Computed values

r²SCAN run on KCa4Sb3 [P4/mmm] finished: calculated bandgap = 0.57 eV
HSE run on rhombohedral Al4NAs2P [R3m] finished: calculated bandgap = 0.43 eV